Simulation summary

Formula  Symmetry  Case  Theory  Remark  Result
MoCl5⁻ + SH channel of dissociative attachment to MoCl5(SH) in the gas phase  -  -  ωB97M-V//ωB97X-D3(BJ)  not checked against measurements; far from the other functionals  minimum energy thermochemically required for the reaction at 0 K -3.95 eV
amorphous SiO2 surface carrying 4.1 × 10¹⁴ OH/cm²  -  band of the rock of CH3 bonded to N (mixed with the antisymmetric deformation of CH3 bonded to N; the highest in wavenumber of 6 such; one mode per cell) at the reacting site after the step O-H* + SiMe2(NMe2)2 → O-SiMe(NMe2)2* + CH4, 1.5 nm² cell  rev-vdW-DF2  such values missed their lab check in r2SCAN+rVV10; one small patch, and a learned potential made the glass; the product may have lower forms  harm. freq. 1286 cm⁻¹
O2 interstitial in amorphous In-Zn oxide with a cation ratio of In:Zn = 1:1  -  at a site beside a void where it rests at charge 0 as a triplet O2 molecule, with O bonded to In at 2.60 Å, and O bonded to Zn at 2.29 Å, Zn at 2.40 Å  r2SCAN  a learned potential made the glass; not checked against measurements, and a related check on crystals missed; one site in one model; includes a lasting rearrangement of the glass  acceptor level (0/−) below E_c 0.40 eV
gaseous CrOF4  -  name: tetrafluorooxochromium  binary-encounter-Bethe (BEB) theory on Hartree-Fock orbitals with an ωB97M-V threshold  not checked against measurements; its ionization threshold is unsure; Hartree-Fock's electronic state may differ from DFT's  peak value of the total electron ionisation cross-section Q_ion 7.73 Å²; energy of the electron-impact ionisation cross-section maximum 126 eV
gas-phase ion-pair formation e⁻ + Se(SiMe3) → Se⁻ + SiMe3⁺ + e⁻  -  -  r2SCAN-D4//ωB97X-D3(BJ)  not checked against measurements  minimum energy thermochemically required for the reaction at 0 K 7.67 eV
Ru(10-15): cyclo[CH(O)CH2CHCHCHCH]* → cyclo[CCHCH2CH(O)CHCH]* + H*  -  -  RPBE//rev-vdW-DF2  -  activation barrier relative to the adsorbed reactant 0.73 eV
3-layer stack of GaS in AbbA BccB CbbC stacking  -  sites lettered from the bottom, anions in capitals  r2SCAN+rVV10  not checked against measurements  layer-resolved CBM weight (layer 2, numbered bottom to top) 55 %; layer-resolved CBM weight (layer 3, numbered bottom to top) 29 %
InGaZnO4 in the amorphous state  -  O atom (neighbours In at 2.07 Å (which has 6 O), In at 2.12 Å (6 O), In at 2.21 Å (6 O)), defect-free, quenched sample 6, 1 eV broadening, energy scale calibrated to ZnO's measured peak  r2SCAN with a full core hole  such values missed their lab check; a learned potential made the glass  O K-edge absorption onset at a cross section of 0.25 Mb 531.27 eV; intensity-weighted mean energy of the O K-edge absorption (528–548 eV) 537.88 eV; E_peak (O K-edge XAS, peak 1 of 2) 533.1 eV; energy of the 2nd of 2 maxima in the oxygen K-edge X-ray absorption spectrum 537.2 eV
RuTi  Pm-3m, no. 221  -  r2SCAN  -  mean Bader charge on ruthenium -1.45 e; mean Bader charge on titanium 1.45 e
Rh (rhodium metal)  Fm-3m, no. 225  free-standing 0.81 nm diameter [110] nanowire, 10 atoms per repeat, 300 K, current along the wire  r2SCAN  not checked against measurements; magnetic here, unlike the bulk, perhaps spuriously; functionals differ widely on its moments; a lower magnetic state may have been missed  conductance in the ballistic limit (Fermi energy shifted by -0.2 eV) 10.5 G₀; conductance in the ballistic limit (Fermi energy shifted by -0.1 eV) 9.50 G₀; conductance in the ballistic limit (Fermi energy shifted by +0.1 eV) 9.94 G₀; conductance in the ballistic limit (Fermi energy shifted by +0.2 eV) 9.79 G₀
gas-phase dissociation CuMe → Cu + CH3  -  -  B2GP-PLYP-D3(BJ)//ωB97X-D3(BJ)  not checked against measurements  dissociation energy at 0 K 2.38 eV
NiPRh  P4/nmm, no. 129  -  r2SCAN + Boltzmann transport with electron-phonon scattering  this method missed its lab check  electron-phonon resistivity at 295 K along [100] 19.9 μΩ·cm; phonon-limited electrical resistivity along c at 295 K 19.2 μΩ·cm; resistivity due to phonon scattering at T = 295 K (1/σ_avg, with σ averaged over directions) 19.7 μΩ·cm; EMFP at 295 K (ρλ product / phonon-limited resistivity) 16.0 nm
an O vacancy with added NH near the interface of amorphous SiO2 on amorphous InGaZnO4 (model 2)  -  3.2 Å into the amorphous InGaZnO4 from interface 1  HISS  one site in one model; a metastable level in HSE06; the passivant doesn't stay bonded at the defect; includes a wider rearrangement of the stack; the same calculation in HSE06 missed its lab check  (+2/+1) charge transition level above the a-InGaZnO4 VBM 1.56 eV; (+1/0) charge transition level above the a-InGaZnO4 VBM 1.43 eV
wurtzite Al0.67Sc0.33N doped with 8.33% B on the cation sites  -  (0001) film at +2% biaxial strain, one quasi-random Al28Sc16B4N48 cell, single domain  r2SCAN+rVV10  not checked against measurements  e33 piezoelectric coefficient 2.99 C/m²; e31 piezoelectric coefficient -0.70 C/m²; e15 piezoelectric coefficient -0.13 C/m²; effective piezoelectric stress coefficient e31,f of a clamped film -2.94 C/m²
Pca2_1 HfO2:Zr (25% of cation sites) with the dopants placed in successive adjacent cation planes perpendicular to the polar phase's c axis  -  stress-free, Hf24Zr8O64 cell, uniform polarization reversal through the tetragonal structure  r2SCAN+rVV10  -  mean displacement of the anion sublattice relative to the cation sublattice 0.572 Å; effective anion charge averaged over the switching path -1.95 e
Al3Ni  Pnma  interstitial N  RPBE  not checked against measurements  ΔE_f relative to the most stable N site (Al-rich limit set by E_f = 0 for a native defect) 0.76 eV; ΔE_f relative to the most stable N site (Ni-rich limit set by E_f = 0 for a native defect) 0.00 eV; relative formation energy of N (most stable site = 0) at chemical potentials midway between the two limits 0.00 eV